r2SCAN on r2SCAN+rVV10 geometries gives an N atom (bonded to 3 H, and to Si of the surface; donating 2 H bonds to N) of intact adsorbed NH3 on adsorbate-free β-Si3N4(0001) (areal coverage of 0.67 per square nanometer) (remark: the surface is metastable, as it has a lower form) a ground-state partial charge on N from Bader analysis of -1.55 e, a Bader charge on N in the core-hole state, including the charge of the hole of -1.44 e and an adsorbate's uptake of Bader electrons in response to core ionisation (overstates the charge transfer) of 0.28.
r²SCAN gives interstitial N in Ru (P63/mmc) (most stable site, N next to 6 Ru) a Bader charge on N of -1.09 e and a N Bader volume of 6.9 Å3.
r2SCAN on r2SCAN+rVV10 geometries gives an N atom (bonded to 3 C; one of 2 alike) of intact adsorbed 1,3-dimethylimidazol-2-ylidene on dried amorphous SiO2, with strained, exposed Si and 1.4 free OH per nm² (coverage 0.69 per nm²) (remark: one small patch, and a learned potential made the glass; the surface is metastable, as it has a lower form) a ground-state partial charge on N from Bader analysis of -1.33 e, a Bader charge on N in the core-hole state, including the charge of the hole of -1.21 e and an adsorbate's uptake of Bader electrons in response to core ionisation (overstates the charge transfer) of 0.14.
r²SCAN predicts that Zn replacing Al next to H in an interstitial position in AlN (charge 0, atom: N with 1 H at 1.02 Å and 3 Al at 1.89 Å, 1.0 Å from the defect) has a ground-state q_Bader(N) of -1.98 e and a change in N Bader charge relative to the perfect crystal of 0.43 e.
r2SCAN on r2SCAN+rVV10 geometries predicts that an N atom (bonded to 2 C and Hf; accepting an H bond from O) of intact adsorbed Hf(NMe2)4 on a-HfO2 with OH coverage of 6.7 nm⁻² (areal coverage of 0.84 per square nanometer) (remark: one small patch, and a learned potential made the glass; at best metastable, as a reacted form is lower; a bond of the surface opens) has a ground-state partial charge on N from Bader analysis of -1.31 e, a Bader charge on N in the core-hole state, including the charge of the hole of -1.20 e and an adsorbate's uptake of Bader electrons in response to core ionisation (overstates the charge transfer) of 0.13.
r2SCAN on r2SCAN+rVV10 geometries predicts that a surface N atom (bonded to 5 Ti, and to Hf of the adsorbate; 0.2 Å above the adsorbate-free surface's top heavy atom) beside intact adsorbed HfI4 on clean (100) surface of TiN (areal coverage of 0.86 per square nanometer) has a ground-state partial charge on N from Bader analysis of -1.89 e and a Bader charge on N in the core-hole state, including the charge of the hole of -1.56 e.
r2SCAN on r2SCAN+rVV10 geometries gives an N atom (bonded to 2 N, and to Ir of the surface) of intact adsorbed benzotriazole on O-covered Ir(111) (0.25 ML, fcc sites, 2×2) (areal coverage of 0.98 per square nanometer) a ground-state partial charge on N from Bader analysis of -0.17 e, a Bader charge on N in the core-hole state, including the charge of the hole of -0.49 e and an adsorbate's uptake of Bader electrons in response to core ionisation (overstates the charge transfer) of 0.83.
r²SCAN gives F in an interstitial position next to F in an interstitial position in GaN (charge -2, atom: N with 4 Ga at 1.87 to 2.05 Å, 2.5 Å from the defect) a ground-state q_Bader(N) of -1.58 e and a change in N Bader charge relative to the perfect crystal of 0.03 e.
r²SCAN predicts that an O-on-N antisite next to a Si monovacancy in sinoite (Si2N2O) (charge -1, atom: N with 1 N at 1.57 Å and 2 Si at 1.74 to 1.80 Å, 1.2 Å from the defect) has a ground-state q_Bader(N) of -1.47 e and a change in N Bader charge relative to the perfect crystal of 0.84 e.
r2SCAN on r2SCAN+rVV10 geometries gives an N atom (bonded to 2 C and Sn; one of 2 alike) of intact adsorbed Sn(NMe2)4 on clean (110) surface of RuAl (areal coverage of 1.00 per square nanometer) (remark: partly dissociated, with a bond stretched by over 18%; at best metastable, as a reacted form is lower) a ground-state partial charge on N from Bader analysis of -1.29 e, a Bader charge on N in the core-hole state, including the charge of the hole of -1.19 e and an adsorbate's uptake of Bader electrons in response to core ionisation (overstates the charge transfer) of 0.71.